Computed values

crystal	space group	case	functional	remark	γ_surf [J m-2]	observed
Nb5CN4	I4/m, No. 87	(110) face, 4.9-Å-thick slab	SevenNet-0 (machine-learned potential)	-	1.35	-
Na	Pm-3n, No. 223	(001) face, 10.8-Å-thick slab	PW91	doubtful: it includes the strain energy of another functional's geometry	0.22	Na (Im-3m): mean surface energy = 0.28 J/m²
ordered ZnSe0.5Te0.5	P3m1, No. 156	(11-20) face, 6.1-Å-thick slab	PW91	-	0.29	-
MgPdO2	R-3m, No. 166	(10-10) face, 5.3-Å-thick slab	LDA	doubtful: it includes the strain energy of another functional's geometry	1.16	-
Pd2Pt4Ge3	Amm2, No. 38	(010) face, 17.3-Å-thick slab	PBE	-	1.29	-
ZnIn2	I4/mcm, No. 140	(101) face, 10.8-Å-thick slab	LDA	doubtful: it includes the strain energy of another functional's geometry	0.74	-
LaYO3	P21/m, No. 11	(010) face, 5.7-Å-thick slab	PBE	-	1.12	-
Sc4CdPb	P-6m2, No. 187	(11-20) face, 5.0-Å-thick slab	CHGNet 0.3.0 (machine-learned potential)	-	0.64	-